Calculated properties

According to DFT (r2SCAN), tetragonal ordered KMg0.5Cd0.5As in P-4m2, No. 115 has a conduction-band effective mass of 0.13 m₀. At the DFT (LDA) level, trigonal CoAg3C6P6 in P-31m, No. 162 (remark: doubtful: it relaxed to a cell whose proportions differ from the given one's by over 8%) shows a c44 of -13.56 GPa.